DFT results

grain-boundary diffusion of O along the Σ11 (113)[1-10] symmetric tilt boundary of fcc Ir by r²SCAN (remark: this method missed its lab check) => E_seg relative to the most stable bulk Ir site (negative = bound) -0.61 eV